Calculated properties

We ran RPBE//rev-vdW-DF2 on the reaction Ru(PhEt)(chd)(g) + 11 O2(g) → Ru(s) + C6H6(g) + 8 CO2(g) + 6 H2O(g) (PhEt: ethylbenzene, chd: 1,3-cyclohexadiene) (remark: this method missed its lab check, putting depositions too far uphill) and found that its E_elec(products) − E_elec(reactants) is -45.66 eV, its free energy of reaction, ΔG_r, at 200 °C and a partial pressure of 1 bar for each gas is -47.38 eV, its free energy of reaction, ΔG_r, at 300 °C and a partial pressure of 1 bar for each gas is -47.78 eV and its free energy of reaction, ΔG_r, at 400 °C and a partial pressure of 1 bar for each gas is -48.19 eV. When the reaction MoO2F2(g) + 2 H2(g) + 2/3 NH3(g) → Mo(s) + 1/3 N2(g) + 2 H2O(g) + 2 HF(g) is calculated with rev-vdW-DF2 (remark: this method missed its lab check, putting depositions too far uphill), the E_elec(products) − E_elec(reactants) is 0.99 eV, the free energy of reaction, ΔG_r, at 200 °C and a partial pressure of 1 bar for each gas is 0.76 eV, the free energy of reaction, ΔG_r, at 300 °C and a partial pressure of 1 bar for each gas is 0.65 eV and the free energy of reaction, ΔG_r, at 400 °C and a partial pressure of 1 bar for each gas is 0.54 eV. When the reaction Rh(acac)3(g) + 9 HCOOH(g) → Rh(s) + 24 CO(g) + 39/2 H2(g) (acac: acetylacetonate) is calculated with optB88-vdW//rev-vdW-DF2 (remark: this method missed its lab check, putting depositions too far uphill), the E_elec(products) − E_elec(reactants) is 29.88 eV, the free energy of reaction, ΔG_r, at 200 °C and a partial pressure of 1 bar for each gas is 2.10 eV, the free energy of reaction, ΔG_r, at 300 °C and a partial pressure of 1 bar for each gas is -2.58 eV and the free energy of reaction, ΔG_r, at 400 °C and a partial pressure of 1 bar for each gas is -7.28 eV.